Computed values

formula; symmetry; case; theory; remark; formation energy from the elements [eV atom⁻¹]
TiVSn2S8; C2/m; -; LDA; doubtful: it includes the strain energy of another functional's geometry; -0.78
BiSbSeTe2; -; isolated sheet; MACE-MPA-0 (machine-learned potential); -; -0.27
CuNbS3; R3c; -; PBEsol; -; -0.62
ordered CsAuBr1.5Cl1.5; Fmm2; -; PBE+D3(BJ); -; -1.12
Ru3Ni2; P-3m1; -; PBE; -; 0.56
CeCdCuO4; I4mm; -; PBEsol; -; -1.85
zirconium orthogermanate; Pmmn; -; PBE; doubtful: it includes the strain energy of another functional's geometry; -2.23
ordered TiPdGe0.5Si0.5; Pmn2_1; -; vdW-DF-C09; doubtful: it includes the strain energy of another functional's geometry; -0.80
GeSSe; P3m1; -; LDA; -; -0.24
ZrTaAl2; P4/mmm; -; PET-OMAD-S (machine-learned potential); -; -0.30
Ga2NP; P-6m2; -; rev-vdW-DF2; -; 0.34
potassium trifluorostannate(II); Pm-3m; -; PBEsol; -; -2.38